DFT results

Q: What does HSE06 hybrid DFT give for the (102) surface of Sr4AlNbO8 (P21/c) (ending in O over Nb, from the bulk band edges)?
A: The ionization energy is 6.21 eV.

Task: estimate the r2SCAN meta-GGA result for the Sr2SiO3Cl2(101) surface (I4/m) (outermost layer Sr, subsurface OCl, from the bulk band edges).
Answer: ionization energy 6.13 eV

Q: What does HSE06 hybrid DFT give for Vac_O in fluorite cerium dioxide (remark: a lower state of v_O(0) may be missing; shallow levels aren't counted)?
A: The lowest stable charge is 0 e.

Task: estimate the r²SCAN with HSE06 band edges result for Zr_i in orthorhombic-I zirconium dioxide (remark: further charges may be stable).
Answer: unpaired electrons (charge +5) 1, unpaired electrons (charge +4) 0.00, unpaired electrons (charge +3) 1, unpaired electrons (charge +2) 2, unpaired electrons (charge +1) 1 and unpaired electrons (charge 0) 0.00

Q: What does r²SCAN with HSE06 band edges give for Vac_O in tetragonal strontium magnesium molybdate (lattice site 8h, frac. coords 0.22 0.29 0, in the growth limit where the defect forms most readily) (remark: further charges may be stable)?
A: The formation energy with Fermi level in mid gap is -1.52 eV.

Q: What does r²SCAN+rVV10 give for a (10-10) slab of HgTe (mercury telluride) (P3_221) (outermost layer Te, subsurface Hg)?
A: The theoretical gap at face is 0.69 eV.

Task: estimate the r²SCAN with HSE06 band edges result for B_Si in beta-molybdenum disilicide (P6_222) (at the defect's most favorable μ limit).
Answer: formation energy with Fermi level at valence band top (charge 0) 1.29 eV and formation energy with Fermi level at valence band top (charge -1) 1.29 eV

Task: estimate the r2SCAN meta-GGA result for a (110) slab of Sr2Al2O5 (strontium aluminum oxide) (Ima2) (outermost layer half a plane of Al, subsurface SrO, from the bulk band edges).
Answer: ionization energy 3.89 eV